the reaction Co(iPr-dad)2* → Co(iPr-dad)* + iPr-dad* on Si-terminated CoSi2(111) precovered with 2.0 N(CH3)2 per nm², 1.49 nm² cell, iPr-dad: 1,4-diisopropyl-1,4-diazabutadiene
functional: rev-vdW-DF2
remark: the barrier may be too high, as the path starts above the reactants' lowest state; DFT didn't follow the whole path
TS Co···N distance (bond cleavage): 2.02 Å
imaginary frequency of the transition state (magnitude, rigid slab): 103 1/cm
net adsorbate charge at the transition state from Bader analysis: -0.60 e
E_ZPE(TS) − E_ZPE(IS): 0.07 eV